Computed values

The reaction Ru(EtCp)(NC4H4) → C11H12NRu* + H* (by C-H scission, on the surface's metal atoms; Ru(EtCp)(NC4H4) = (ethylcyclopentadienyl)(pyrrolyl)ruthenium) on TiN(100) (clean surface) (1.16 nm² of surface per supercell) was studied in r2SCAN+rVV10 (remark: not checked against measurements), where its energy change of reaction from isolated reactants to adsorbed products equals -1.63 eV.
Within r2SCAN+rVV10, the reaction O-[C3H9Si]* + Mo(MeCp)(CO)2(NO) → O-Mo(CO)2(NO)* + [C3H9Si]MeCp (Mo(MeCp)(CO)2(NO) = dicarbonyl(methylcyclopentadienyl)(nitrosyl)molybdenum) at a full inhibitor layer of (dimethylamino)trimethylsilane (bound by SiMe3(NMe2) + H* → SiC3H9* + C2H7N; 2.8 per nm²), less one molecule per cell, on amorphous SiO2 with 4.1 OH per nm² (1.45 nm² cell) (remark: not checked against measurements; one patch of a glass that a learned potential made; the slab has a lower form) is found to have an energy change of reaction from isolated reactants to adsorbed products of 2.35 eV and an overall energy change of reaction from isolated reactants to isolated products of 2.57 eV.
The reaction Ir(acac)3 → C15H20IrO6* + H* (by C-H scission; Ir(acac)3 = tris(acetylacetonato)iridium) on clean ruthenium (0001) surface (1.57 nm² of surface per supercell) was studied in optB88-vdW//r2SCAN+rVV10 (remark: not checked against measurements), where its ΔE, separated reactants → adsorbed products, annealed surface equals -3.09 eV.
The reaction MoOCl4 → MoOCl3* + Cl* on clean rhodium (111) surface (0.99 nm² of surface per supercell) was studied in optB88-vdW//r2SCAN+rVV10 (remark: not checked against measurements; its electronic state is in doubt; r2SCAN+rVV10's magnetism here may be an artefact), where its energy change of reaction from isolated reactants to adsorbed products equals -3.70 eV.
The reaction O-H* + Hf(NMe2)4 → O-Hf(NMe2)3* + HNMe2 (Hf(NMe2)4 = tetrakis(dimethylamido)hafnium) at a full inhibitor layer of pyridine (bound by pyridine → C5H4N* + H*; 2.0 per nm²) on amorphous MoO₃ with an OH density of 4.1 nm⁻², as a model of native Mo oxide (1.46 nm² of surface per supercell) was studied in rev-vdW-DF2//r2SCAN+rVV10 (remark: not checked against measurements; its electronic state is in doubt; one patch of a glass that a learned potential made), where its overall energy change of reaction from isolated reactants to isolated products equals -1.47 eV.
Within rev-vdW-DF2//r2SCAN+rVV10, the reaction [C4H9S]* + Hf(NO3)4 → NO3* + [C4H9S]Hf(NO3)3 at a full inhibitor layer of butanethiol (bound by BuSH + OH* → C4H9S* + H2O; 3.3 per nm²), less one molecule per cell, on a-HfO₂ (6.7 OH/nm²) (1.19 nm² of surface per supercell) (remark: not checked against measurements; one patch of a glass that a learned potential made) is found to have an overall energy change of reaction from isolated reactants to isolated products of 0.85 eV.
Within rev-vdW-DF2//r2SCAN+rVV10, the reaction [C4H9S]* + MoO2Cl2 → Cl* + [C4H9S]MoO2Cl* at a full inhibitor layer of butanethiol (bound by BuSH + OH* → C4H9S* + H2O; 3.0 per nm²) on hydroxylated monoclinic ZrO2(-111), with 4.5 bridging OH per nm² (1.33 nm² cell) (remark: not checked against measurements) is found to have an overall energy change of reaction from isolated reactants to isolated products of 0.12 eV.
Within r2SCAN+rVV10, the reaction Si(nPr)(OMe)3 → C6H15O3Si* + H* (by C-H scission; Si(nPr)(OMe)3 = trimethoxy(propyl)silane) on bare Co(0001) (1.47 nm² cell) (remark: not checked against measurements) is found to have a ΔE, separated reactants → adsorbed products, annealed surface of -1.45 eV.
The reaction Si-H* + Mo(NtBu)2(NMe2)2 → Si-(Mo(NtBu)2(NMe2)2·H)* (Mo(NtBu)2(NMe2)2 = bis(tert-butylimido)bis(dimethylamido)molybdenum) on Si(100)-(2×1), with one H on each dimer atom (2.36 nm² cell) was studied in HSE06-D3(BJ)//r2SCAN+rVV10 (remark: not checked against measurements), where its energy change of reaction from isolated reactants to adsorbed products equals -0.98 eV.
The reaction [C2H3O2]* + Ru(PhEt)(Et-chd) → [C2H3O2]Ru(PhEt)* + Et-chd (Ru(PhEt)(Et-chd) = (1-ethyl-1,4-cyclohexadiene)(ethylbenzene)ruthenium) at a full inhibitor layer of acetic acid (bound by AcOH → C2H3O2* + ½ H2; 6.7 per nm²) on clean copper (111) surface (1.48 nm² of surface per supercell) was studied in rev-vdW-DF2//r2SCAN+rVV10 (remark: not checked against measurements), where its overall energy change of reaction from isolated reactants to isolated products equals 1.64 eV.
The reaction [C4H9S]* + HfCl4 → Cl* + [C4H9S]HfCl3 at a full inhibitor layer of butanethiol (bound by BuSH → C4H9S* + H*; 3.6 per nm²) on bare CoSi₂(111) slab with a Si-Co-Si top trilayer (1.10 nm² of surface per supercell) was studied in r2SCAN+rVV10 (remark: not checked against measurements), where its overall energy change of reaction from isolated reactants to isolated products equals 0.90 eV.
The reaction MoCl5 → MoCl4* + Cl* at a full inhibitor layer of (dimethylamino)trimethylsilane (bound by SiMe3(NMe2) → SiC3H9* + C2H6N*; 1.2 per nm²), less one molecule per cell, on (2×1)-O/W(110) with 1/2 ML of O at 3-fold sites (1.70 nm² of surface per supercell) was studied in rev-vdW-DF2//r2SCAN+rVV10 (remark: not checked against measurements; other bonds change too), where its energy change of reaction from isolated reactants to adsorbed products equals -3.68 eV.